DFT results

PBE predicts that Li2MgSiO4 in Pc has a ρ of 2.55 g/cm^3, a formation energy with respect to competing phases of -32 meV/atom and a cohesion energy of 5.32 eV per atom. PBEsol gives TaNbN in Pca21 a magnetization M of 0.00 μB per atom. HSE06 predicts that tetragonal NaYbW2O8 in I-4 has a computed minimum direct band gap of 4.27 eV. HSE06 predicts that Bi2Zr5S13 in R-3m has a computed minimum direct band gap of 1.48 eV. GW (G0W0@r²SCAN) predicts that CdGaAlTe4 in I-4 (start: r²SCAN) has a computed electronic band gap of 2.61 eV. r2SCAN predicts that BiCuS2 in P-3m1 has a ρ of 6.28 g/cm^3, a formation energy with respect to competing phases of 56 meV/atom and a cohesion energy of 3.33 eV per atom. Measurements on BiCuS2 (emplectite, Pnma) find a density of 6.393 g/cm³ (single crystal, X-ray density, X-ray diffraction). r2SCAN predicts that Rb4Fe10O17 in P-1 (remark: the magnetic order is undecided) has a maximum local moment m_max of 3.83 μ_B, a net magnetization of 0.13 T, a modulus of the electron spin polarization P(EF) of 17 % and an energy gain of the FM state over the most stable alternative spin configuration of -295 meV per magnetic atom. r2SCAN gives EuZr2NbN4 in P63/mmc a ρ of 8.00 g/cm^3, a formation energy with respect to competing phases of 51 meV/atom, a cohesion energy of 6.53 eV per atom and a DOS at the Fermi level of 0.29 per eV per atom.